DFT results

Crystal, Space group, System, Functional, Remark, Principal ⁷³Ge hyperfine value (smallest in size) [MHz], Principal ⁷³Ge hyperfine value (middle in size) [MHz], Principal ⁷³Ge hyperfine value (largest in size) [MHz]
alpha-quartz GeO₂, "P3₁21, #152", "aluminum substituting for germanium, charge 0, spin 1/2, about C1 symmetry, nucleus: Ge with 4 O at 1.73 to 1.75 Å, 3.71 Å from the atom with the most spin", HSE06, "HSE06, which gave the structure, may spread the hole too far; the isotropic part lacks core polarization", 0.68, 0.81, 0.83
Ge, -, "bismuth substitutional paired with a phosphorus substitutional, at the measured lattice, charge +1, spin 1/2, about Cs symmetry, nucleus: Ge with 4 Ge at 2.43 to 2.44 Å, 3.76 Å from the atom with the most spin, mean of 2 alike", HSE06, "this charge is never the stable one; rough, as it's sensitive to the k-mesh; the isotropic part lacks core polarization", -9.52, -9.88, -10.5
bixbyite In₂O₃, "Ia3̄, #206", "germanium substituting for indium paired with zinc substituting for indium, charge +1, spin 1/2, on the In site with 6 O at a mean 2.18 Å and the In site with 6 O at a mean 2.19 Å, about C1 symmetry, nucleus: Ge with 6 O at 1.89 to 1.98 Å, part of the defect, 5.23 Å from the atom with the most spin", HSE06, "a lower, rearranged state exists; the isotropic part lacks core polarization", 0.16, 0.23, 0.25
zinc-blende Si₀.₅Ge₀.₅, -, "gold substituting for silicon, an ordered alloy, charge 0, spin 1/2, about Cs symmetry, nucleus: Ge with 3 Si at 2.35 to 2.39 Å and 1 Au at 2.43 Å, 4.06 Å from the atom with the most spin", HSE06, "not the lowest state that a search found; the ground state is unsure; sensitive to the k-mesh; rough, as it's sensitive to the k-mesh; the isotropic part lacks core polarization", -5.17, -6.56, -15.0